DFT-HSE06 predicts that chalcopyrite As2BeSn has a calculated least direct gap of 1.54 eV and a calculated band gap with spin-orbit coupling of 1.21 eV.
DFT-HSE06 predicts that Cs2SnF4 (Pnma) has a calculated least direct gap of 3.27 eV.
DFT-HSE06 predicts that AgO3V (Cmcm) has a calculated least direct gap of 3.27 eV and a calculated band gap with spin-orbit coupling of 3.16 eV.
DFT-HSE06 gives HfI14Mg2Sn3 (P1) a calculated least direct gap of 2.33 eV and a density of 4.34 g/cm³.
DFT-HSE06 predicts that CaLa2SiO6 (Cmc21) has a calculated least direct gap of 5.59 eV, a density of 4.84 g/cm³ and an energy above competing phases of 61 meV/atom.
r²SCANh gives Cu2MoTe4 (I-42m) a calculated least direct gap of 1.20 eV, a calculated band gap with spin-orbit coupling of 0.90 eV, a density of 5.99 g/cm³ and an energy above competing phases of 27 meV/atom.
r²SCAN+rVV10 predicts that Cs2GaNbSe5 (C2) has a calculated least direct gap of 0.34 eV.
DFT-HSE06 gives K2Mo2O7 (Cmce) a calculated least direct gap of 4.60 eV and a calculated band gap with spin-orbit coupling of 4.54 eV.